HSE06, as a correction to r²SCAN+rVV10 gives lithium metasilicate(100) surface in Cmc2$_{1}$ an ionisation energy by HSE06 of 7.01 eV and an electron affinity by HSE06 at the most stable face of -0.21 eV.
HSE06, as a correction to r²SCAN+rVV10 gives CuGa$_{2}$AsTe$_{2}$(100) surface in I-4m2 (against: water) an ionisation energy by HSE06 of 4.85 eV and an electron affinity by HSE06 of 3.75 eV.
HSE06, as a correction to r²SCAN+rVV10 predicts that WSb$_{2}$O$_{6}$(100) surface in Fmm2 has an ionisation energy by HSE06 of 7.49 eV and an electron affinity by HSE06 at the most stable face of 4.36 eV.
HSE06, as a correction to r²SCAN+rVV10 predicts that the (001) surface of FeNbO4 in C2/m has an ionisation energy by HSE06 of 7.67 eV and an electron affinity by HSE06 at the most stable face of 4.00 eV.